Crystal; Space group; System; Method; Result
In8N3As5; I-4m2, no. 119; point defect V(As) (q = 0) (site 1 of 2), 32-atom supercell, elemental reference states; DFT-r2SCAN; defect formation enthalpy ΔHf 1.5 eV
TaCoCuAl; F-43m; (110) surface, 4.2 Å film; DFT-PBEsol; E_surf 2.3 J/m²